Calculated properties

YVO3 (P63mc, No. 186) by r2SCAN+U -> density 4.89 g/cm³, energy above competing phases 131 meV/atom
LaYSc2O6 (P42mc, No. 105) by r2SCAN meta-GGA -> density 5.34 g/cm³, cohesive energy 7.14 eV/atom
Ca2SnI3 (R-3m, No. 166) by r2SCAN+rVV10 -> density 4.22 g/cm³, energy above competing phases 5 meV/atom, cohesive energy 3.57 eV/atom
ordered Sn0.8Si0.2 (P-1, No. 2) by r2SCAN meta-GGA -> density 5.19 g/cm³, energy above competing phases 64 meV/atom, cohesive energy 3.48 eV/atom, states at Fermi level 0.02 per eV per atom
Ba2Ge2Bi (P21/m, No. 11) by r2SCAN meta-GGA -> density 5.67 g/cm³, cohesive energy 3.61 eV/atom
Mn2TaMoO6 (R3, No. 146) by r2SCAN+U -> density 6.76 g/cm³, energy above competing phases 21 meV/atom
GeSbTe3 (R3m, No. 160) by vdW-DF-cx -> density 6.59 g/cm³, energy above competing phases 23 meV/atom, states at Fermi level 0.57 per eV per atom
Sn2Sb2Te5 (P-3m1) by r2SCAN+rVV10 -> density 6.40 g/cm³, energy above competing phases 2 meV/atom, cohesive energy 2.98 eV/atom